DFT results

We ran PBEsol, from the optical spectrum on ScNiBC (P4/nmm, #129) (wavelength: 633, thickness: 10) and found that its intraband plasma energy ħω_p is 3.06 eV.
When the (112̄2) surface plane of MoAlSi (P3₂12, #153) is calculated with r²SCAN, the work function φ is 4.54 eV.
When ZnFeF₄ (P2/c, #13) (temperature: 300, grain: 20) is calculated with Boltzmann equation in r2SCAN+U (remark: without scattering by spins), the average lattice thermal conductivity at 300 K from the Boltzmann transport equation with r2SCAN+U is 2.70 W/m-K, the lowest directional κ_L at 300 K (r2SCAN+U, phonon BTE) is 2.53 W/m-K, the lattice thermal conductivity anisotropy κ_max/κ_min at 300 K (r2SCAN+U, BTE) is 1.12 and the average lattice thermal conductivity at 300 K for a grain size of 20 nm (r2SCAN+U) is 2.18 W/m-K.
When Y₃PdO (Pnma, #62) (temperature: 300) is calculated with Boltzmann equation in the hybrid HSE06 (remark: without scattering by electrons; metallic, and in good metals electrons carry most of the heat; the lattice part leaves out scattering by electrons, so may be too high), the orientationally averaged κ_ph at T = 300 K from the BTE with HSE06 force constants is 2.08 W/m-K, the smallest eigenvalue of the HSE06 κ_l tensor at 300 K is 2.04 W/m-K and the max/min LTC anisotropy at 300 K (DFT-HSE06 + BTE) is 1.03.
When Cu₂Al₂Te₃Se (C2, #5) is calculated with HSE, the calculated energy band gap is 2.03 eV.
We ran r²SCAN on OsAl₃ (P4₂/mnm, #136) and found that its ρ is 6.40 g/cc, its signed distance to the hull of all other phases (positive above) is 64 meV atom⁻¹ and its E_coh is 5.18 eV/atom.
We ran a photodiode's simulation (drift-diffusion, with HSE06's gap and AMSET on r2SCAN's bands) on cinnabar (HgS) (P3221) and found that its photodiode cut-off frequency is 1.27 GHz, its η × f_3dB is 1.27 GHz, its saturation current density J_sat is 105.3 A/cm² and its quantum efficiency under 355 nm illumination is 100 %.
We ran r²SCAN on La₃Cu₂Ge₄ (P6̄2m, #189) and found that its shear modulus of elasticity is 59 GPa and its Young's modulus E is 143 GPa.